Computed values

Compound & Functional & Pugh's ductility index (B/G) & Longitudinal sound velocity [km s⁻¹] & S-wave velocity V$_S$ [km s⁻¹] & Debye-averaged speed of sound [km s⁻¹] & Debye temperature [K] & Minimum lattice contribution to the thermal conductivity [W/mK] \\
\hline
B-type Ho$_2$Si$_2$O$_7$ & r2SCAN & 2.46 & 5.83 & 2.99 & 3.35 & 439 & 1.3 \\